Q: What does rev-vdW-DF2 give for Ni(CH<sub>3</sub>N(CH<sub>3</sub>)CH<sub>2</sub>CHN(CH<sub>3</sub>)CH<sub>3</sub>)/NiAl(110) (Al/Ni termination)?
A: The shortest bond from adsorbate Ni to surface Ni is 2.28 Å, the shortest bond from adsorbate Ni to surface Al is 2.41 Å, the shortest bond from adsorbate N to surface Al is 2.29 Å, the Ni-N bond length within the adsorbate is 1.98 Å, the longest C-N bond length within the adsorbate is 1.49 Å and the Ni-C bond length within the adsorbate is 1.90 Å.

Task: estimate the rev-vdW-DF2 result for NiI<sub>2</sub> on the (111) surface of nickel.
Answer: shortest bond from adsorbate Ni to surface Ni 2.37 Å, shortest bond from adsorbate I to surface Ni 2.60 Å and longest Ni-I bond length within the adsorbate 2.49 Å